Computed values

Formula  Space group  System  observed  Method  Calculated electronic band gap [eV]
pyrochlore cadmium pyrotantalate  -  -1.5% equibiaxial strain in (001)  unstrained Cd2Ta2O7 (Fd-3m): band gap 3.35 eV  HSE06@PBE  3.62
Y2TaNbO8  C2  +3% uniaxial strain along [010]  -  r2SCAN  4.12
gold(I) bromide (AuBr)  I4_1/amd  -  -  GW (G₀W₀@PBE)  3.37
rhombohedral Bi  R-3m  +4.5% shear strain between [1-100] and [0001]  unstrained Bi (R-3m): smallest direct gap 0.01 eV (0 K, L-point gap of a semimetal, indirect band overlap)  revPBE+D3(BJ)  0.00
HgZn7Se4S4  Pm  -1% equibiaxial strain in (001)  -  PBE  1.01
Co3SeGe2S  R3m  on the lattice of Co3SeSn2S  -  PBEsol  0.00
AsTe  Fm-3m  uniaxially strained by +2.4% along [111], zero transverse strain  -  PBE  0.00
Hf5C2N3  C2/m  -4.5% equibiaxial strain in (001)  -  LAK  0.00
BaSr2P2O8  R-3m  -  -  HSE06@PBE  7.06
beta-silicon carbide  -  -0.5% equibiaxial strain in (111)  unstrained SiC (3C, F-43m): band gap 2.39 eV  GW (G₀W₀@PBE)  2.11
Ba3HfSn2O9  P4/mmm  -  -  mBJ  3.12
TiPdZn2  Fm-3m  -  -  AM05  0.00
MnSe2  Pa-3  spins ferromagnetic  -  HSE06  0.00
VMoP2  P3m1  -  -  r2SCAN  0.00
SnMgO2  P4mm  at 4 GPa  -  rev-vdW-DF2  1.15
chalcopyrite zinc silicon arsenide  -  -  band gap 1.74 eV (chalcopyrite, 300 K)  HSE06@PBE  1.76
CoSb6Te2  P-62m  4 GPa  -  rVV10  0.00
MoMnHgAl9  P-6m2  -  -  r2SCAN  0.00
La3LuO6  Pm  -  -  PBE  3.78
MgZrTiO5  Amm2  [100]–[010] shear strain: +3%  -  SCAN  3.40
ScSbSe3  R3m  -  -  PBE+D3(BJ)  0.72
Cs4PF  Pmn21  +3% biaxial strain in the (001) plane  -  PBEsol  0.00
GeSi3O8  C2  -1.2% biaxial strain in the (001) plane  -  HSE06@PBE  6.86
NiCu5Al2  R-3m  -  -  BLYP  0.00